DFT results

We ran HSE06 hybrid DFT on the tin–vacancy complex (Sn(In)–Vac(Ga)) in indium gallium zinc oxide InGaZnO4 (No. 10) (Ga and Zn ordered in rows, charge -1, spin 1/2, on the In site with 6 O at a mean 2.19 Å, about C1 symmetry, nucleus: Zn with 4 O at 1.94 to 2.00 Å, 1.97 Å from the atom with the most spin) (remark: the isotropic part lacks core polarization) and found that its ⁶⁷Zn Fermi contact parameter a is -17.9 MHz and its axial component (A∥ − A_iso)/2 of the ⁶⁷Zn hyperfine tensor is -1.83 MHz.
When a substitutional selenium impurity at the oxygen site (Se(O)) in alpha-quartz SiO2 (charge 0, atom: O with 2 Si at 1.61 to 1.63 Å, 3.3 Å from the defect) is calculated with HSE06 ΔSCF on r2SCAN geometries (remark: such values missed their lab check), the binding-energy shift of the O 1s photoemission peak from its position in the defect-free material is 0.02 eV.
We ran HSE06 on r2SCAN geometries on an O atom (bonded to 2 In and 1 Ga; 3.88 Å from the defect) at an O vacancy holding one H (charge -1; as H on metal; the missing O was bonded to 1 In, 1 Ga and 1 Zn; nearest metals Ga at 1.4 Å, In at 1.8 Å, Zn at 2.2 Å, In at 3.2 Å and Zn at 3.3 Å) in amorphous In-Ga-Zn oxide (In:Ga:Zn = 4:2:3) (remark: such values missed their lab check; a learned potential made the glass; it may ionize in a larger cell; metals trap two of the electrons, and in HSE06 such forms are almost never as stable as charge +1; the sign means little, as η is near 1) and found that its nuclear quadrupole coupling constant C_Q of ¹⁷O is -4.16 MHz.
We ran B2GP-PLYP-D3(BJ)//ωB97X-D3(BJ) on the dipolar dissociation (DD) channel e⁻ + GeOCl2 → O⁻ + [GeCl2]⁺ + e⁻ (gas phase) (remark: not checked against measurements) and found that its thermochemical reaction threshold ΔE(0 K) is 12.05 eV.
We ran ωB97X-D3(BJ) on gaseous BCl2⁻ (singlet, anion of: boron dichloride) and found that its zero-point energy correction is 0.082 eV.
We ran r2SCAN on HSE06 geometries on the nitrogen–nitrogen complex (N(O)–N(O)) in monoclinic HfO2 (No. 14) (charge -1, spin 1/2, on the O site with 4 Hf at a mean 2.20 Å and the O site with 4 Hf at a mean 2.20 Å, about Ci symmetry, nucleus: O with 3 Hf at 2.04 to 2.12 Å, 4.29 Å from the atom with the most spin, mean of 2 alike) (remark: this charge is never the stable one) and found that its CQ(¹⁷O) is -0.70 MHz and its atomic spin population (Voronoi partitioning) is 0.005 electrons.
We ran ωB97M-V with measured sublimation enthalpies on the reaction Ru(C6H6)(tmm)(g) + 8 H2O(g) → Ru(s) + C6H6(g) + 4 CO2(g) + 11 H2(g) (tmm: trimethylenemethane) (remark: this method missed its lab check) and found that its reaction enthalpy ΔH at T = 298 K is 1.29 eV.
When a C atom (bonded to 2 C, and to 3 W of the surface; one of 2 alike) of intact adsorbed 3-hexyne on clean (110) surface of tungsten (coverage 0.88 per nm²) is calculated with r2SCAN ΔSCF on r2SCAN+rVV10 geometries (remark: its lab check passed, but had no case like this), the C 1s core-level binding energy relative to EF (calibrated against one experimental peak) is 284.04 eV.